Simulation summary

## clean AlN(10-10), surface Al atom (bonded to 3 N, and to F of the adsorbate; 0.8 Å below the adsorbate-free surface's top heavy atom; one of 3 alike) beside reacted F2 (split into 2 × F (on Al)), coverage = 1.08/nm2
PBEsol ΔSCF on r²SCAN+rVV10 geometries results
remark: its lab check passed, but had no case like this; its calibration, in a metal, may not carry over; other products may be lower
core-level Al 2p3/2 binding energy (from the vacuum level of the adsorbate-free surface, calibrated to one measured line): 78.10 eV

## clean amorphous Al2O3 surface, surface Al atom (bonded to 5 O; 2.4 Å below the adsorbate-free surface's top heavy atom) beside intact adsorbed MeOH, coverage = 0.90/nm2
r²SCAN ΔSCF on r²SCAN+rVV10 geometries results
remark: one small patch, and a learned potential made the glass; its calibration, in a metal, may not carry over; at best metastable, as a reacted form is lower
core-level Al 2p3/2 binding energy (from the vacuum level of the adsorbate-free surface, calibrated to one measured line): 80.30 eV